First-principles data

## niobium silicide Nb2Si (space group P6_3/mmc, No. 194), lattice parameters set to Hf2Si values
DFT-PBEsol results
density of states within about 0.2 eV of the Fermi level: 0.931 states/eV per atom
Drude plasma energy (mean over directions): 4.463 eV
Drude plasma energy (in the basal plane): 4.497 eV
Drude plasma energy (along c): 4.394 eV
resistivity times mean free path, ρλ (mean over directions): 10.20 10⁻¹⁶ Ω m²
resistivity times mean free path, ρλ (in the basal plane): 9.181 10⁻¹⁶ Ω m²

## black P (space group Cmce, No. 64), uniaxial strain ε = -2.25% along [100]
r²SCAN+D3(BJ) results
density of states within about 0.2 eV of the Fermi level: 0.018 states/eV per atom
energy relative to the unstrained cell: 6.016 meV/atom
uniaxial stress, positive in tension: -4.486 GPa

## lanthanum gallium aluminum germanide La2GaAl2Ge (space group P-6m2, No. 187), under biaxial strain of +1% in the (0001) plane
DFT (r2SCAN) results
density of states within about 0.2 eV of the Fermi level: 0.406 states/eV per atom
energy relative to the unstrained cell: 2.544 meV/atom
mean in-plane stress, positive in tension: 1.715 GPa

## sodium lithium thallium antimonide NaLiTlSb (space group R3m, No. 160)
DFT-PBEsol results
remark: doubtful: it relaxed to a cell whose proportions differ from the given one's by over 8%
density of states within about 0.2 eV of the Fermi level: 0.234 states/eV per atom
mean Fermi velocity: 4.597 10⁵ m/s
shear modulus (Hill average): 6.39 GPa
Young's modulus (Hill average): 17.15 GPa
elastic constant C11: 40.93 GPa
elastic constant C12: 16.74 GPa

## titanium ruthenium silicide TiRu5Si4 (space group P4/mmm, No. 123)
DFT (r2SCAN) results
density of states within about 0.2 eV of the Fermi level: 0.221 states/eV per atom

## D022 TaAl3
hybrid DFT (HSE06) results
density of states within about 0.2 eV of the Fermi level: 0.098 states/eV per atom

## intermetallic NbAu2 (space group P6/mmm, No. 191), at 8 GPa
hybrid DFT (HSE06) results
density of states within about 0.2 eV of the Fermi level: 0.215 states/eV per atom
mean Fermi velocity: 7.812 10⁵ m/s

## Ti3Ag (space group Pm-3n), -3% biaxial strain in the (001) plane, other dimensions held
HISS results
density of states within about 0.2 eV of the Fermi level: 0.636 states/eV per atom
energy relative to the unstrained cell: 30.64 meV/atom
mean in-plane stress, positive in tension: -10.97 GPa

## intermetallic LaTi2Ga2 (space group I4/mmm, No. 139)
DFT (LDA) results
density of states within about 0.2 eV of the Fermi level: 1.500 states/eV per atom
largest spin moment on one atom: 0.000 μB

## Ga2NSb (space group Pmc2_1, No. 26), uniaxial strain ε = +1.2% along [100]
DFT-PBEsol results
density of states within about 0.2 eV of the Fermi level: 0.210 states/eV per atom
energy relative to the unstrained cell: 0.619 meV/atom
uniaxial stress, positive in tension: 0.878 GPa

## intermetallic TaAg2Ga3 (space group P4mm, No. 99), lattice parameters set to TaAg2Al3 values
DFT-PBEsol results
remark: doubtful
density of states within about 0.2 eV of the Fermi level: 0.446 states/eV per atom

## TiMoSSe3 (space group P3m1, No. 156), under biaxial strain of +1.6% in the (0001) plane
HSE06+D3(BJ) results
density of states within about 0.2 eV of the Fermi level: 0.180 states/eV per atom
energy relative to the unstrained cell: 6.992 meV/atom
mean in-plane stress, positive in tension: 3.534 GPa

## barium lanthanum cobalt sulfide BaLaCoS4 (space group I4mm, No. 107)
mBEEF results
density of states within about 0.2 eV of the Fermi level: 0.142 states/eV per atom

## intermetallic ScCdPd4 (space group F-43m, No. 216)
hybrid DFT (HSE06) results
density of states within about 0.2 eV of the Fermi level: 0.343 states/eV per atom
shear modulus (Hill average): 49.78 GPa
Young's modulus (Hill average): 133.2 GPa
elastic constant C11: 187.8 GPa
elastic constant C12: 111.1 GPa
elastic constant C44: 59.26 GPa

## intermetallic Mg2HfZrRh4 (space group P4/mmm, No. 123)
DFT (r2SCAN) results
density of states within about 0.2 eV of the Fermi level: 0.244 states/eV per atom

## intermetallic MgNb2Ni3 (space group P4/mmm, No. 123), lattice parameters set to MgNb2Ir3 values
hybrid DFT (HSE06) results
density of states within about 0.2 eV of the Fermi level: 0.816 states/eV per atom

## hcp Ru, uniaxial strain ε = -2% along [1-100]
MS2 results
density of states within about 0.2 eV of the Fermi level: 0.782 states/eV per atom
mean Fermi velocity: 6.629 10⁵ m/s

## Ag2CuSnS4 (space group I-4)
vdW-DF3-opt2 results
density of states within about 0.2 eV of the Fermi level: 0.626 states/eV per atom

## intermetallic AgCu2Al3 (space group P-3m1, No. 164)
hybrid DFT (HSE06) results
density of states within about 0.2 eV of the Fermi level: 0.302 states/eV per atom

## barium gold silicide BaAuSi (space group P6_3/mmc, No. 194)
hybrid DFT (HSE06) results
density of states within about 0.2 eV of the Fermi level: 0.624 states/eV per atom

## niobium phosphide NbP (space group R3m, No. 160), lattice parameters set to ZrP values
rSCAN results
density of states within about 0.2 eV of the Fermi level: 0.955 states/eV per atom
mean Fermi velocity: 3.525 10⁵ m/s

## intermetallic TaW3Ni2 (space group Fmm2, No. 42)
BEEF-vdW results
density of states within about 0.2 eV of the Fermi level: 0.920 states/eV per atom

## B2 CoAl
DFT (LDA) results
density of states within about 0.2 eV of the Fermi level: 0.465 states/eV per atom
mean Fermi velocity: 3.228 10⁵ m/s

## SrN2 (space group C2/c)
hybrid DFT (HSE06) results
density of states within about 0.2 eV of the Fermi level: 0.384 states/eV per atom